Calculated properties

Ni3Ga2Al (Cmmm), (010) surface | PET-MAD | machine learning force field (MLFF) energy of nondissociative CO2 adsorption at MLFF-relaxed geometries -0.18 eV